Simulation summary

[r2SCAN on HSE06 geometries] 4H-silicon carbide, magnesium at the silicon position paired with vanadium at the silicon position, 4H polytype, charge 0, spin 1/2, on the hexagonal site of Si and the quasi-cubic site of Si, about C1 symmetry, nucleus: Mg with 4 C at 2.06 to 2.16 Å, part of the defect, 2.16 Å from the atom with the most spin (remark: rough, as it's sensitive to the k-mesh; the isotropic part lacks core polarization): ²⁵Mg isotropic hyperfine coupling constant = 5.41 MHz, ²⁵Mg axial hyperfine parameter b (A∥ = a + 2b) = -3.13 MHz
[DD-PBE0 on HSE06 geometries] wurtzite AlN (space group P63mc), O on N's site next to Zr on Al's site, charge +1, spin 1/2, about Cs symmetry, nucleus: Zr with 4 N at 2.04 to 2.69 Å and 1 O at 2.20 Å, part of the defect and with the most spin (remark: hardly checked against measurements for such a metal; the orbital term is left out, and may be large; the isotropic part lacks core polarization): ⁹¹Zr anisotropic hyperfine coupling constant b (A∥ = a + 2b) = 21.0 MHz
[r2SCAN+rVV10] α-cristobalite SiO2(101) slab bearing 4.9 single silanols (≡Si-OH) per square nanometer of surface, band of the Si-O stretch of OH bonded to Hf and Si (mixed with the torsion of OH bonded to Si; 2 modes per cell) at the reacting site before the step Hf-O-H* + SiH3(NiPr2) → Hf-O-SiH3* + HNiPr2 (earlier: HfCl4 binds at O-H and loses Cl as HCl, then H2O replaces the grafted group's Cl with OH, releasing HCl (three times)), 1.6 nm² cell (remark: such values missed their lab check in r2SCAN+rVV10): lowest harmonic frequency in the band = 839 cm-1, harmonic vibrational frequency of the band's highest mode = 857 cm-1, harmonic frequency (E ⊥ surface) = 856 cm-1, harmonic vibrational wavenumber for polarisation in the surface plane = 842 cm-1
[r2SCAN+rVV10//rev-vdW-DF2] the reaction CH3CHCH* → CH2CHCH* + H* on Al/Cu-terminated η2-CuAl(001) (axes b < c < a) (remark: not checked against measurements): ΔE_rxn (species adsorbed separately) = 0.07 eV
[RPBE ΔSCF on r2SCAN+rVV10 geometries] O-covered Mo(110) (0.50 ML, threefold sites, 2×1), F atom (bonded to 3 Mo of the surface; one of 2 alike) of reacted ClF3 (split into Cl (on Mo) and 3 × F (on Mo)), coverage 0.89 per nm² (remark: its lab check passed, but had no case like this; other products may be lower): binding energy of the F 1s photoemission line (zero at the Fermi level, calibrated using one measured line) = 684.47 eV
[DFT-LDA] (Mg, Hf) co-doped layered hexagonal GaN with 16.7% Mg and 16.7% Hf on the cation sites, layers held flat, clamped to the wurtzite phase's (0001) plane at 0% biaxial strain, one quasi-random Ga32Mg8Hf8N48 cell (remark: not checked against measurements): total energy relative to the wurtzite-structure film = 338.4 meV per formula unit
[HSE06 on r2SCAN geometries] amorphous In-Zn oxide (In:Zn = 2:1), Zn atom (bonded to 4 O; 2.76 Å from the defect) at interstitial H (charge +1; as a hydroxyl; nearest metals Zn at 2.4 Å, In at 2.6 Å, Zn at 2.8 Å, In at 2.9 Å and In at 2.9 Å) (remark: such values missed their lab check; a learned potential made the glass; the sign means little, as η is near 1): ⁶⁷Zn quadrupole coupling C_Q (eQV_zz/h) = -15.5 MHz
[hybrid DFT (HSE06)] monoclinic hafnia (space group No. 14), calcium at the hafnium position paired with a vacant oxygen site, charge +1, spin 1/2, on the O site with 3 Hf at a mean 2.08 Å, about C1 symmetry, nucleus: O with 4 Hf at 2.14 to 2.24 Å, 2.71 Å from the atom with the most spin (remark: this charge is never the stable one): l = 1 component of the spin population in the atom's PAW sphere = 0.018 electrons
[HISS] ZnO (zinc oxide), silver at the zinc position paired with a vacant zinc site, net spin 0 μB at charge -1 and 1 μB at charge -2: mass-weighted lattice relaxation ΔQ between the -1 and -2 charge states = 2.15 amu^½ Å, max. atomic displacement, -1/-2 = 0.26 Å
[rev-vdW-DF2] Al(N(CH3)2)3(a) + ZrF4(a) → Al(N(CH3)2)3F(a) + ZrF3(a) on Al-terminated D023-ZrAl3 (110): stretched Zr-F bond length in the TS geometry (bond breaking) = 3.40 Å, aluminum-fluorine distance in the activated complex (bond being formed) = 2.02 Å, magnitude of the TS imaginary frequency with the slab atoms held fixed = 37 cm-1, net Bader charge of the adsorbate at the transition state = -2.03 e, zero-point energy contribution to the forward activation barrier = -0.02 eV
[DFT (PBEsol)] Si0.5Ge0.5(100) with OH bonded to each dimer's Si and H bonded to its Ge, alternating from side to side along the dimer row, band of the O-H stretch of OH bonded to Si (3 modes per cell) at the reacting site before the step O-H* + MoO2Cl2 → O-MoO2Cl* + HCl, 1.2 nm² cell (remark: one random arrangement of the alloy): mean bond distance of the stretching bonds = 0.973 Å
[PBEsol ΔSCF on HSE06 geometries] HfO2/SiO2 bilayer on (110) silicon, O atom (bonded to 1 Si at 1.64 Å and 2 Hf at 2.14 to 2.20 Å; 2.4 Å from the defect's centre; 0.6 Å into the amorphous SiO2 from the SiO2/HfO2 interface nearest the channel's upper face) at an O vacancy (charge 0; 1.5 Å into the amorphous HfO2 from the SiO2/HfO2 interface nearest the channel's upper face) in a stack (remark: atoms' shifts narrowly missed their lab check; one small model of the interface): O 1s binding energy shift with respect to the same atom without the defect = 0.31 eV, contribution of initial-state effects to the oxygen 1s XPS shift compared with the same atom without the defect = 0.41 eV, final-state (screening) contribution to the O 1s binding energy shift relative to the same atom in the defect-free structure = -0.10 eV
[harmonic transition-state theory on optB88-vdW//rev-vdW-DF2] CH3NHCH2CH2N(CH3)CH3* → CH3N(CH3)CH2CH2NCH3* + H* on the Al-terminated NiAl(100) surface (remark: the same calculation in rev-vdW-DF2 missed its lab check on barriers): log₁₀ of the forward rate constant kf (s⁻¹) at 200 °C = 8.4, log₁₀ of the forward rate constant kf (s⁻¹) at 300 °C = 9.3, log₁₀ of the forward rate constant kf (s⁻¹) at 400 °C = 10.0, log10 of the reverse rate constant in s⁻¹ at 300 °C, per site at unit coverages = 0.8, log10 of the reaction probability per incident gas molecule at 300 °C = 0.0
[hybrid DFT (HSE06)] V_N near the Si3N4/GaN interface on the polar faces of GaN, 2.2 Å into the amorphous Si3N4 from interface 2, the N face, (000-1), of GaN against Si3N4, at a site bonded to 3 Si (remark: one site in one model; a nearby site is lower; a lower state of another sort isn't counted; its rebonding leaves an atom further out short of a bond; not converged with the cell's size; this method missed its lab check; includes rebonding): 1D configuration coordinate offset ΔQ, charge states +3/+1 = 5.8 amu^½ Å
[DFT (r2SCAN)] HfZrO4 (HZO) (space group No. 7), lanthanum at the zirconium position paired with tungsten at the hafnium position, polar orthorhombic phase, Hf and Zr in alternate (001) planes, charge +1 (remark: such values missed their lab check): initial-state chemical shift of the oxygen 1s binding energy for one atom 3.1 Å from the centre of the defect, referenced to the perfect lattice = 0.19 eV, initial-state chemical shift of the oxygen 1s binding energy for one atom 3.2 Å from the centre of the defect, referenced to the perfect lattice = -0.19 eV, initial-state chemical shift of the oxygen 1s binding energy for one atom 3.4 Å from the centre of the defect, referenced to the perfect lattice = 0.29 eV, initial-state chemical shift of the oxygen 1s binding energy for one atom 3.5 Å from the centre of the defect, referenced to the perfect lattice = -0.14 eV, initial-state O 1s ΔBE referenced to the defect-free host (1 atom, distance to defect center 3.7 Å, algebraic minimum over 2 nonequivalent sites at that distance) = 0.45 eV, O 1s BE(defective) − BE(pristine), initial state only, single atom, higher-valued of 2 kinds of site at 3.7 Å from the defect centre = 1.06 eV
[r2SCAN+rVV10 on rev-vdW-DF2 geometries] bare Rh(111) substrate, ordered monolayer of the carboxylic acid C5H10O2 (R-COOH → RCOO* + ½ H2, R = butyl), 4.6 molecules per nm², 2 per cell (remark: not checked against measurements): reaction energy per molecule relative to the uncoated surface and gas-phase molecules (negative = favorable) = -1.33 eV, work function of the unfunctionalized surface = 5.25 eV
[ωB97M-V/SMD//B3LYP-D4] third transition state in the aqueous cleavage of the Ga-O bond of Ga(OH)2(H2O)-OSi(OH)3 (a cluster model of a silicate of Ga) by HF, 3 further explicit waters, etchant at 1 mol/L, a path on which the metal first binds the new group; at this point: Ga-O breaks: WBI of the Ga–O bond to the leaving group = 0.15, IAO partial charge of the central Ga = 1.41 e, leaving-oxygen IAO charge = -0.88 e
[RPBE on r2SCAN geometries] Nb4N3 (space group No. 139), gold diffusing by the vacancy mechanism, on Nb's site, paired with a vacancy of Nb (remark: the same calculation in r2SCAN missed its lab check): Ea for diffusion at constant cv = 2.95 eV
[hybrid DFT (HSE06)] MgZnSe2 (space group No. 115), indium at the magnesium position, an ordered alloy, with the pure elements as reservoirs (remark: a lower state may be missing; not checked against measurements): defect formation enthalpy with the Fermi energy at midgap = 1.39 eV, most stable charge state with the Fermi level at midgap = 1 e, defect formation energy of the +1 charge state for EF at the valence band edge = -0.08 eV
[r2SCAN+rVV10] (Sr, Sn) co-doped layered hexagonal AlN with 8.33% Sr and 8.33% Sn on the cation sites, layers held flat, stress-free, one quasi-random Al40Sr4Sn4N48 cell (remark: not checked against measurements): energy relative to the wurtzite phase = 308.3 meV per formula unit
[LDA on r2SCAN+rVV10 geometries] short-circuited TiN(111)/Pca2_1-Hf0.5Zr0.5O2(001)/TiN(111) heterostructure with each electrode terminated by its Ti plane, 8 cation planes thick, ordered alloy, rock-salt TiN strained to fit the film, single domain, polarization counted from cubic fluorite, with Si in place of all the outermost cations at its top interface, at the top electrode (remark: the same calculation in r2SCAN+rVV10 missed its lab check; an interface reacted; includes any change in the interface's bonding): ferroelectric modulation of the electron barrier height (polarisation away from minus towards the electrode) = 1.04 eV
[PBEsol + non-self-consistent spin-orbit coupling on rescaled r2SCAN geometries] NbAs (niobium arsenide) (space group No. 109), self-supporting film (orientation (001), thickness 2.95 nm), 20 atomic layers, unlike faces with the top one Nb-terminated, with 8.3 F atoms/nm² adsorbed in an ordered layer on the top face: density of states at the Fermi energy per conductor atom = 0.269 states/(eV atom)
[DFT (PBEsol)] Co (space group Fm-3m), Nb on Co's site: local magnetic moment on the solute atom = -0.4 μB, defect-induced magnetic moment change ΔM = -5.8 μB
[HSE06 on r2SCAN geometries] amorphous Ga-Zn oxide (Ga:Zn = 1:2), O atom (bonded to 1 Ga and 3 Zn; 2.70 Å from the defect) at an O vacancy holding one H (charge +1; as H on metal; the missing O was bonded to 2 Ga and 1 Zn; nearest metals Ga at 2.1 Å, Zn at 2.3 Å, Ga at 2.4 Å, Ga at 3.0 Å and Zn at 3.2 Å) (remark: such values missed their lab check; a learned potential made the glass; includes a lasting rearrangement of the glass; the sign means little, as η is near 1): C_Q (e²qQ/h) of ¹⁷O = -1.62 MHz
[RPBE//rev-vdW-DF2] reaction 1/2 [RhCl(CO)2]2(g) + 1/2 [AlCl3]2(g) + 2 H2(g) → RhAl(s) + 2 CO(g) + 4 HCl(g) (remark: this method missed its lab check, putting depositions too far uphill): reaction free energy ΔG(T = 300 °C, pi = 1 bar for each gas) = 0.34 eV, reaction free energy ΔG(T = 400 °C, pi = 1 bar for each gas) = -0.08 eV
[DFT (r2SCAN)] diamond (carbon), divacancy, net spin 1 μB at charge +1 and 2 μB at charge 0 (remark: the spin is unsure; such values missed their lab check): PL FWHM (0 K, electron capture, initial charge +1) = 0.23 eV, FWHM at 0 K of the luminescence from hole capture by a centre of charge 0 = 0.19 eV
[hybrid DFT (HSE06)] theta-Al2O3 (space group C2/m), F on O's site next to N on O's site, charge -1, spin 1/2, on the O site with 3 Al at a mean 1.83 Å and the O site with 4 Al at a mean 1.93 Å, about C1 symmetry, nucleus: Al with 6 O at 1.78 to 2.04 Å, 3.23 Å from the atom with the most spin (remark: this charge is never the stable one; the isotropic part lacks core polarization): ²⁷Al isotropic hyperfine coupling constant = 80.7 MHz, ²⁷Al anisotropic hyperfine constant b (A∥ = a + 2b) = 2.79 MHz
[DFT-LDA] Na/Nb co-doped BaTiO3 perovskite (2 Na replacing Ba and 2 Nb replacing Ti per 8 f.u.), one quasi-random cell, stress-free, space group Cm, pseudocubic axes a ≤ b ≤ c (remark: the same calculation in r2SCAN+rVV10 missed its lab check; the cell is polar, so this may be a frozen ferroelectric's response): soft-mode frequency along the a axis = 79 cm-1, b-axis soft-mode frequency = 79 cm-1, ω_soft (E ∥ c) = 87 cm-1, soft-mode dielectric strength normalised to the sum over all polar phonons (E ∥ a) = 0.26, soft-mode fraction of the ionic dielectric constant along b = 0.26, fractional soft-mode contribution to ε_ion along c = 0.18
[DFT (r2SCAN)] a-In–Ga–Zn–O with cation ratio In:Ga:Zn = 3:1:1, Zn atom (bonded to 3 O; to 4 O without the defect; 1.61 Å from the defect) at an O vacancy (charge 0; the missing O was bonded to 2 In and 2 Zn; nearest metals Zn at 1.6 Å, Zn at 1.8 Å, In at 1.8 Å, In at 2.5 Å and Zn at 3.7 Å) (remark: not checked against measurements; a learned potential made the glass; with the core hole its sign may differ): initial-state zinc 1s core-electron binding energy minus its mean value in the film without defects = 0.69 eV, change in the atom's initial-state Zn 1s binding energy on introducing the defect = 0.80 eV
[HSE06 on r2SCAN geometries] amorphous InGaZnO4 (cooled at 3 K/ps), O atom (bonded to 1 In, 1 Ga and 1 Zn; 3.27 Å from the defect) at an O vacancy holding one H (charge +1; as H on metal; the missing O was bonded to 1 In, 1 Ga and 1 Zn; nearest metals Zn at 1.8 Å, In at 2.0 Å, Ga at 2.5 Å, Ga at 3.3 Å and In at 3.7 Å) (remark: such values missed their lab check; a learned potential made the glass): C_Q (e²qQ/h) of ¹⁷O = 5.47 MHz
[DFT (PBEsol)] interstitial F at the coincidence interface of Pnma NiSi(010) with Ta-terminated WC-type TaN(0001), one solute atom per 1.42 nm², matched at 5:19 surface cells, rotated by 7.4°, TaN strained by 3.5% and -3% (remark: the same calculation in r2SCAN missed its lab check; an idealized interface, with no sites tried inside the TaN; the conductor would break within itself first): change in Griffith work of interfacial separation per solute atom (Rice-Wang, negative if embrittling), solute on the NiSi fracture surface = -2.52 eV
[DFT (r2SCAN)] an extra Ar atom in amorphous Ta4N5, in one cell, at the most stable site, with nearby atoms N 2.53, N 2.57, Ta 2.58, N 2.69, N 2.70, N 2.77, N 2.86, Ta 3.00, Ta 3.05, Ta 3.12 Å away (remark: a learned potential made the glass): Bader charge on Ar = -0.09 e, approximate partial volume of Ar = 14.2 Å3, largest displacement of any host atom (here Ta) = 0.71 Å